{"compound": "wurtzite GaN", "system": "Sc–vacancy complex (Sc_Ga–V_Ga), charge 0, spin 3/2, about Cs symmetry", "method": "hybrid DFT (HSE06)", "combined contribution of all gallium atoms to the net spin magnetisation [electrons]": -0.04, "combined contribution of all nitrogen atoms to the net spin magnetisation [electrons]": 3.04, "combined contribution of all scandium atoms to the net spin magnetisation [electrons]": 0.00}
{"compound": "β-Ga2O3", "space_group": "C2/m", "system": "Li on Ga's site next to interstitial Li, charge 0, spin 1/2, on the Ga site with 4 O at a mean 1.84 Å, about C1 symmetry", "method": "r²SCAN on HSE06 geometries", "remark": "a lower, rearranged state exists", "combined contribution of all gallium atoms to the net spin magnetisation [electrons]": -0.02, "combined contribution of all lithium atoms to the net spin magnetisation [electrons]": 0.00, "combined contribution of all oxygen atoms to the net spin magnetisation [electrons]": 1.02}